Simulation summary

At the DFT (PBEsol) level, a neutral Ni vacancy (VNi) (next to 8 Fe and 4 Mn) in Mn₅Fe₇Pd₂Ni₂ [Pm, #6] (calculated in a cell of 32 atoms) (remark: doubtful) shows a density of states within about 0.4 eV of the Fermi energy of 1.222 states/eV per atom, a spin polarization P close to the Fermi level of -8.22 %, a total spin moment ms of the cell of 28.48 μB and a maximum spin magnetic moment on a single atom of 2.627 μB.

According to DFT (PBEsol), Sc₂IrBiO₈ [Cmmm, #65] (remark: not the ground state; doubtful: the moment doesn't fit the electron count, so bands are partly filled on this k-mesh) has a density of states within about 0.4 eV of the Fermi energy of 0.264 states/eV per atom, a spin polarization P close to the Fermi level of -15.73 % and a maximum spin magnetic moment on a single atom of 0.748 μB.

According to HSE06 hybrid DFT, Ni₃ZnC [Pm-3m, #221] has a density of states within about 0.4 eV of the Fermi energy of 0.530 states/eV per atom.

At the HSE06 hybrid DFT level, a neutral N interstitial in Ba2ScP2 [C2/c] (30-atom cell) shows a density of states within about 0.4 eV of the Fermi energy of 0.480 states/eV per atom.

According to mBEEF, TiCoSn [P6₃/mmc, #194] has a density of states within about 0.4 eV of the Fermi energy of 0.833 states/eV per atom.

According to DFT (PBEsol), MgLaSn [P63/mmc] has a density of states within about 0.4 eV of the Fermi energy of 0.540 states/eV per atom.

At the DFT (PBEsol) level, a neutral Hf vacancy (VHf) in HfSnS₂ [R-3m, #166] (calculated in a cell of 36 atoms) shows a density of states within about 0.4 eV of the Fermi energy of 0.340 states/eV per atom.

At the BEEF-vdW level, BaTaRuAs₂ [I-4m2, #119] shows a density of states within about 0.4 eV of the Fermi energy of 0.545 states/eV per atom.

According to MGGAC, Sr4GaBi [C2/c] has a density of states within about 0.4 eV of the Fermi energy of 0.566 states/eV per atom.

At the r2SCAN meta-GGA level, Sc2TaBC [C2] shows a density of states within about 0.4 eV of the Fermi energy of 0.491 states/eV per atom, a Hill shear modulus of 86.96 GPa, a Young's modulus E in the Hill approximation of 211.4 GPa, a mixing enthalpy with respect to C2/c Sc₂TaC₂ and C2/c Sc₂TaB₂ of -7.546 meV atom⁻¹, a νH of 0.216 and an isotropic aggregate VP of 6.162 km/s.

According to MVS, a neutral Ta vacancy (VTa) (site 3 of 7) in Ta₁₃Cr₃ [Amm2, #38] (calculated in a cell of 32 atoms) has a density of states within about 0.4 eV of the Fermi energy of 1.068 states/eV per atom.

According to r²SCAN+D3(BJ), Ti substituting for Ta in 1T-TaS2 [P-3m1] (1 in 9) has a density of states within about 0.4 eV of the Fermi energy of 0.454 states/eV per atom.

At the r²SCAN+SOC level, In₅S₇ [C2/m, #12] shows a density of states within about 0.4 eV of the Fermi energy of 0.159 states/eV per atom.

At the r2SCAN meta-GGA level, Hf substituting for Ti (HfTi) (14-fold site) in Ti₆BSb₂ [P-62m, #189] (on 1 of 18 sublattice sites) shows a density of states within about 0.4 eV of the Fermi energy of 0.569 states/eV per atom.

At the BEEF-vdW level, Pd₂Au [I4/mmm, #139] shows a density of states within about 0.4 eV of the Fermi energy of 1.242 states/eV per atom.

According to PBEsol+SOC, Re substituting for Si (ReSi) in CsCl-type ruthenium monosilicide (on 1 of 16 sublattice sites) (remark: doubtful: the run may have ended in a false, metastable or unconverged electronic or spin state) has a density of states within about 0.4 eV of the Fermi energy of 0.361 states/eV per atom, a total spin moment ms of the cell of 0.001 μB and a maximum spin magnetic moment on a single atom of 0.003 μB.

According to DFT (PBEsol), neutral C in an interstitial position (Cᵢ) in Pt₆Zn₈Al [R-3, #148] (calculated in a cell of 30 atoms) has a density of states within about 0.4 eV of the Fermi energy of 0.362 states/eV per atom.

According to r2SCAN meta-GGA, Cd substituting for In (CdIn) in TiAl3-type Pd₃In [I4/mmm, #139] (on 1 of 8 sublattice sites) has a density of states within about 0.4 eV of the Fermi energy of 0.517 states/eV per atom.

At the HSE06 hybrid DFT level, a neutral Rh-on-As antisite (5-fold site) in Ca2TiRh4As3 [P-4m2] (30-atom cell) shows a density of states within about 0.4 eV of the Fermi energy of 0.368 states/eV per atom.

According to HSE06 hybrid DFT, the neutral Bi self-interstitial (Biᵢ) in NiIn₆Bi₂ [P31m, #157] (calculated in a cell of 27 atoms) (remark: doubtful: the cell, or its vacuum, may be too small for this result) has a density of states within about 0.4 eV of the Fermi energy of 0.378 states/eV per atom.

At the r2SCAN meta-GGA level, Ti₂Co₃NiSi₃Ge [P1, #1] shows a density of states within about 0.4 eV of the Fermi energy of 0.640 states/eV per atom and a mixing enthalpy with respect to C222 Ti₂Co₃NiSi₄ and C222 Ti₂Co₃NiGe₄ of 1.388 meV atom⁻¹.

At the r2SCAN meta-GGA level, SrAl [Cmcm, #63] shows a density of states within about 0.4 eV of the Fermi energy of 0.702 states/eV per atom.

According to MS0, Ga substituting for Ta (GaTa) in tantalum diboride [P-3m1, #164] (on 1 of 18 sublattice sites) has a density of states within about 0.4 eV of the Fermi energy of 0.312 states/eV per atom.

According to r2SCAN meta-GGA, P substituting for N (PN) in Ti₃FeN [Cmcm, #63] (on 1 of 6 sublattice sites) has a density of states within about 0.4 eV of the Fermi energy of 0.625 states/eV per atom.

At the r²SCAN+rVV10 level, vanadium substituting for Cr in CrMnAl [I4mm, #107] (on 1 of 9 sublattice sites) shows a density of states within about 0.4 eV of the Fermi energy of 0.582 states/eV per atom.

According to HSE06 hybrid DFT, the neutral Ga self-interstitial (Gaᵢ) in YAu₃Ga₂ [P-1, #2] (calculated in a cell of 24 atoms) has a density of states within about 0.4 eV of the Fermi energy of 0.275 states/eV per atom.

According to r²SCAN+D3(BJ)-ATM, a neutral In vacancy (site 2 of 3) in Ag4CuIn3 [P3m1] (32-atom cell) (remark: doubtful) has a density of states within about 0.4 eV of the Fermi energy of 0.260 states/eV per atom.

According to v2-sregTM, PdNb₂Se₆ [C2/m, #12] has a density of states within about 0.4 eV of the Fermi energy of 0.213 states/eV per atom.

At the r²SCAN+D4 level, a neutral Se vacancy in Bi4SeS2 [R-3m] (28-atom cell) shows a density of states within about 0.4 eV of the Fermi energy of 0.254 states/eV per atom.

At the DFT-LDA level, As substituting for N (AsN) in MgHf₃N [Cmcm, #63] (doped with 16.7% arsenic) shows a density of states within about 0.4 eV of the Fermi energy of 0.588 states/eV per atom.

At the r²SCAN+rVV10 level, Au substituting for W (AuW) in hP12-tungsten diboride (on 1 of 16 sublattice sites) shows a density of states within about 0.4 eV of the Fermi energy of 0.255 states/eV per atom.

At the HSE06 hybrid DFT level, Hf₂Zr₃N₄ [P-3m1, #164] shows a density of states within about 0.4 eV of the Fermi energy of 0.332 states/eV per atom.